First-principles data

ordered BaAgAs<sub>0.5</sub>P<sub>0.5</sub> (P-6m2, hexagonal) was studied in HSE06 hybrid DFT, where its calculated E<sub>gap</sub> equals 0.79 eV.
Rb2Fe2O(AsO4)2 (Pnma) was studied in r²SCAN+U, where its magnetic moment per atom equals 0.00 μ_B/atom.
AgTlI<sub>3</sub> (P2<sub>1</sub>/m, monoclinic) was studied in r²SCAN+rVV10, where its 6s-projected electron count per Tl site in the occupied bands equals 2.0, its centroid of the occupied Tl 6s PDOS (E<sub>F</sub> = 0) equals -4.43 eV, its 6p-projected electron count per Tl site in the occupied bands equals 1.0, its 4d-projected electron count per Ag site in the occupied bands equals 9.8, its centroid of the occupied Ag 4d PDOS (E<sub>F</sub> = 0) equals -3.77 eV and its 5p-projected electron count per I site in the occupied bands equals 5.2.
Al<sub>4</sub>Pt<sub>3</sub>IrCa<sub>2</sub> (P-4m2, tetragonal) was studied in r2SCAN meta-GGA (remark: metallic, and in good metals electrons carry most of the heat), where its K/G equals 2.99, its P-wave velocity V<sub>P</sub> equals 4.48 km/s, its transverse elastic wave velocity v<sub>t</sub> equals 2.15 km/s, its mean sound speed equals 2.42 km/s, its Debye temperature (Θ<sub>D</sub>) equals 273 K and its minimum lattice thermal conductivity equals 0.70 W/(m K).